compound & symmetry & case & functional & remark & substitution energy [eV] \\
\hline
ZnPt5As & #123 & substitutional aluminum impurity at the arsenic site (AlAs), 1 of 4 replaced & r²SCAN+rVV10 & - & -0.82 \\
NbTaSc2O8 & #5 & substitutional nitrogen impurity at the oxygen site (NO) (site 4 of 4), 1 of 32 replaced & MS-B86bl & doubtful: it includes the strain energy of another functional's geometry & 5.16 \\
ordered Mg2Si0.25Sn0.75 & #221 & substitutional indium impurity at the tin site (InSn), 1 of 6 replaced & DFT (LDA) & doubtful: it includes the strain energy of another functional's geometry & 0.59 \\
stannite Cu2HgSnSe4 & I-42m & B substituting for Sn, 1 in 4 & DFT-PBEsol & - & 1.19 \\
indium gallium zinc oxide & #160 & substitutional beryllium impurity at the zinc site (BeZn), 1 of 7 replaced & SOGGA & doubtful: it includes the strain energy of another functional's geometry & -1.87 \\
MgScTiS4 & Imma & Hf substituting for Ti, 1 in 4 & DFT-r2SCAN & - & -0.80 \\
WSnS4 & - & Cr substituting for Sn in a sheet, 1 in 6 & DFT-PBEsol & - & -1.42 \\
cubic titanium(IV) sulfide & #227 & substitutional calcium impurity at the titanium site (CaTi), 1 of 16 replaced & rVV10 & doubtful: it includes the strain energy of another functional's geometry & 1.28 \\
1T-platinum(IV) selenide & #164 & substitutional gallium impurity at the platinum site (GaPt), 1 of 9 replaced & r²SCAN+rVV10 & doubtful: it includes the strain energy of another functional's geometry & -0.07 \\
Ba2HfTaO6 & Fm-3m & Cs substituting for Ba, 1 in 8 & DFT-HSE06 & - & 1.31 \\
In3AgP2Se2 & #115 & substitutional silicon impurity at the phosphorus site (SiP), 1 of 8 replaced & PET-MAD-S 1.6 (machine-learned potential) & - & 1.50 \\
pyrite-type palladium dinitride & - & substitutional fluorine impurity at the nitrogen site (FN), 1 of 32 replaced & DFT-r2SCAN & doubtful & -0.32 \\
MgBa3O & #221 & substitutional zinc impurity at the magnesium site (ZnMg), 1 of 8 replaced & DFT-PBEsol & - & 0.07 \\
2H-tantalum(IV) selenide & #194 & substitutional calcium impurity at the tantalum site (CaTa), 1 of 8 replaced & HSE06+D3(BJ) & doubtful: it includes the strain energy of another functional's geometry & 0.97 \\
hexagonal WC & P-6m2 & Sc substituting for W, 1 in 18 & DFT-r2SCAN & - & 1.75 \\
BiAuOSe & #4 & substitutional arsenic impurity at the selenium site (AsSe) (site 1 of 2), 1 of 8 replaced & SCAN+rVV10 & doubtful: it includes the strain energy of another functional's geometry & 1.14 \\